Computed values

- cubic CoFeTaTi (1 1 0) surface [F-43m], 4.2 Å thick: r²SCAN (remark: doubtful) electron work function 4.27 eV
- LaIr2Al2 [P4/nmm], (100) surface, 12.8 Å film: r²SCAN electron work function 3.91 eV